When O4TaW (P-6m2, no. 187) (+0.75% biaxial strain in the (0001) plane) is calculated with rVV10, the out-of-plane strain ε⊥ for the (0001) orientation is -0.396 %.